DFT results

formula  symmetry  case  functional  remark  result
TlRbClBr  P4/mmm  neutral Rbᵢ defect, 32 atoms/cell  HSE06 hybrid DFT  -  calculated widest gap near the Fermi level 2.673 eV; net spin moment of the cell 1 μB; largest spin moment on one atom 0.081 μB
Pd₄LaB  P6/mmm  neutral Pd_{La} defect (6-fold site), 36 atoms/cell  HSE06 hybrid DFT  -  density of states within about 0.4 eV of the Fermi level 0.283 states/eV per atom
Ta₂TiK₃O₉  P-3m1  -  AM05  -  density of states within about 0.4 eV of the Fermi level 0.379 states/eV per atom
CuPt₂Ti  P4/mmm  -  MACE-MPA-0 (machine-learned potential)  -  lowest optical phonon at the zone centre (negative if imaginary) 93.48 cm⁻¹
Al₃In₂P₃Sb₂  R3m  Ge_{In} defect (next to 1 P and 3 Sb), substituted fraction x = 1/8  r2SCAN+D3(BJ)-ATM  -  substitution energy 0.91 eV
(110) Mo₂NbTa surface  P4/mmm  slab thickness = 6.8 Å  rMS-RPBEl  doubtful: it includes the strain energy of another functional's geometry  surface energy 2.88 J/m2
(101) Al₆Ta surface  I4/mmm  slab thickness = 8.4 Å  DFT (PBEsol)  -  density of states within about 0.2 eV of the Fermi level 0.586 states/eV per atom
Sn₂Ge₂SSe₇  Pm  neutral Se_{Sn} defect (next to 1 S and 5 Se), 24-atom supercell, referenced to the pure elements  DFT-LDA  doubtful: it includes the strain energy of another functional's geometry  formation energy 1.42 eV
Nb2Te  P4/nmm  -  r2SCAN+D3(BJ)  -  lattice constant a 3.472 Å; lattice constant c 10.61 Å
BaSrSeTe  R3m  (11-20) surface, 9.3 Å film  HSE06 hybrid DFT  -  calculated smallest direct gap 2.643 eV
(001) IrRu₅Ti₆ surface  Immm  slab thickness = 6.5 Å  DFT (PBEsol)  -  density of states within about 0.2 eV of the Fermi level 0.798 states/eV per atom
Mn₂Si₃Ge  Amm2  -  r2SCAN meta-GGA  -  volume 12.0 Å³/atom
TiRuZn  I4mm  neutral Zn vacancy, 27-atom cell  HSE06 hybrid DFT  -  calculated widest gap near the Fermi level 0.443 eV; calculated gap between filled and empty levels 0.000 eV
(110) Zn₄FeSc₅ surface  P4/mmm  slab thickness = 9.1 Å  DFT (PBEsol)  -  mean distance to the nearest neighbour 2.715 Å; distance between the film's outermost nuclei 7.092 Å; shortest distance between two atoms 2.494 Å
(10-10) SnPdU surface  P6₃/mmc  slab thickness = 12.8 Å  r2SCAN meta-GGA  -  work function 4.67 eV
Ga₆InAs₇  Cm  neutral V_{Ga} defect (site 5 of 6), 42 atoms/cell  PBEsol+D3(BJ)  doubtful: the moment doesn't fit the electron count, so bands are partly filled on this k-mesh  net spin moment of the cell 0.730 μB; largest spin moment on one atom 0.191 μB
Al₃In₃P₂Sb₄  P1  neutral V_{P} defect (next to 3 Al and 1 In), 24-atom supercell, referenced to the pure elements  DFT (PBEsol)  -  formation energy 2.65 eV
tetragonal iron disilicide  -  -  rMS-RPBEl  -  density of states within about 0.4 eV of the Fermi level 0.378 states/eV per atom
InGaSe2  P3m1  -  DFT-LDA  doubtful: the gap is so narrow that the bands may be inverted  hole mass (harmonic mean over directions) 0.104 m_e
AuPd₃P₈  R-3  -  LAK  -  formation energy -0.15 eV/atom
Y₈P₄TeSe₃  Imm2  -  DFT (PBEsol)  -  formation energy -1.79 eV/atom
Sn₃PtPd₂Sc₃  P-6  -  DFT (PBEsol)  -  reflectance at 589 nm 54.58 %; refractive index at 589 nm 3.763; extinction coefficient at 589 nm 3.233; refractive index at 193 nm 1.353; extinction coefficient at 193 nm 2.294
(100) Bi₂ZnCaBa surface  Cmc2₁  slab thickness = 7.1 Å  r2SCAN meta-GGA  -  electron affinity 3.05 eV
TaTiC  P3m1  -  r2SCAN meta-GGA  -  formation energy -0.72 eV/atom